DFT results

Calculations on VCoSi (space group F-43m) with DFT (LDA) yield a ΔE_f of -0.64 eV per atom.